Calculated properties

formula & case & method & remark & segregation energy relative to the equivalent site in bulk CuAl$_{2}$ (negative if bound), most stable site [eV] \\
\hline
Ti_Al substitution at the (101)[010] STGB in θ-CuAl$_{2}$ & with 1.08 solute atoms per square nanometre & RPBE & not checked against measurements; a lower structure of the clean boundary exists & -0.14 \\